ordered YAs₀.₈P₀.₂ (#87) by r²SCAN => bare intraband plasma frequency ħω_p 1.74 eV, energy of the lowest plasmon mode 10.87 eV, percentage of solar radiation absorbed by an opaque slab 63 %, VLT (10 nm film) 40 %, bandwidth of hyperbolic dispersion 0.00 eV, average imaginary part of the interband relative permittivity (800–2500 nm) 5.8
La₄AgSnO (#63) by r²SCAN => bare intraband plasma frequency ħω_p 1.69 eV, minimum unscreened plasma energy over polarizations 1.55 eV, energy of the lowest plasmon mode 8.68 eV, plasmonic FOM (−Re ε/Im ε) at 633 nm 0.15, percentage of solar radiation absorbed by an opaque slab 48 %, VLT (10 nm film) 37 %
IrPdCuGa (#216) by r²SCAN => bare intraband plasma frequency ħω_p 5.43 eV, energy of the lowest plasmon mode 18.61 eV, plasmonic FOM (−Re ε/Im ε) at 633 nm 0.12, percentage of solar radiation absorbed by an opaque slab 41 %, VLT (10 nm film) 25 %, average imaginary part of the interband relative permittivity (800–2500 nm) 28
TaRhPt (#44) by r²SCAN => bare intraband plasma frequency ħω_p 5.38 eV, minimum unscreened plasma energy over polarizations 4.12 eV, percentage of solar radiation absorbed by an opaque slab 41 %, VLT (10 nm film) 22 %, bandwidth of hyperbolic dispersion 0.00 eV, average imaginary part of the interband relative permittivity (800–2500 nm) 37